DFT results

Compound; Symmetry; Functional; Computed smallest direct gap [eV]
thallium iron plutonium oxide (Tl2FePuO8); P-1, no. 2; DFT-HSE06; 1.56